r2SCAN gives the silicon interstitial (Siᵢ) in luzonite Ga₃AlAs₄ (P-43m) (ordered phase of the alloy) (remark: the guest may have taken a host atom's site) a QTAIM charge of the Si atom with the defect in the +4 charge state of 1.15 e.
r2SCAN gives the silicon interstitial (Siᵢ) in zinc orthostannate (P4₁22) (remark: the guest may have taken a host atom's site) a QTAIM charge of the Si atom with the defect in the +4 charge state of 3.30 e.